Simulation summary

1. Sb2Se2Te in R3m, S substituting for Se (6-fold site), 1 in 14: optB88-vdW substitution energy -0.16 eV
2. YHfNi2Al4 (010) in No. 38, 6.1 Å film: r2SCAN+rVV10 surface energy 2.11 J/m²
3. CrZn7Ir in Imm2: r²SCAN net moment 0.38 μB per atom
4. Hf2CuGe in P21/m, (001) surface, 14.0 Å film: HSE work function 3.41 eV
5. Li6TaNb4VCo6Al6 in P1: DFT-LDA (remark: doubtful: it includes the strain energy of another functional's geometry) energy of formation -0.21 eV per atom
6. Ca2Ni3CuSi2 in No. 156: GGA-PBEsol elastic constant C33 116.8 GPa, elastic constant C44 23.30 GPa, Poisson's ratio (Hill average) 0.276, longitudinal speed of sound in a polycrystal 5.541 km/s, transverse speed of sound in a polycrystal 3.081 km/s, elastic Debye temperature 399.8 K
7. Sc3Hf2ZrN6 in C2/m: DFT-LDA density of states within about 0.4 eV of the Fermi level 0.229 states/eV per atom
8. Cs2ZrO3 in Cmcm, Ti substituting for Zr, 1 in 6: r²SCAN substitution energy 0.48 eV
9. Ga6AlP6As in R3m, Hg substituting for Ga (site 3 of 6), 1 in 18: HSE computed widest gap near the Fermi level 1.749 eV, computed gap between filled and empty levels 0.000 eV
10. Hf4PtGa3 in No. 25, neutral Ga vacancy (site 3 of 3), 32-atom cell, from the pure elements: GGA-PBEsol defect formation energy 2.87 eV
11. Mg2B in No. 164, Al substituting for B, 1 in 18: r2SCAN+SOC density of states within about 0.4 eV of the Fermi level 0.297 states/eV per atom
12. AuCu in No. 221: GGA-PBEsol density of states within about 0.2 eV of the Fermi level 0.301 states/eV per atom, mean Fermi velocity 10.91 10⁵ m/s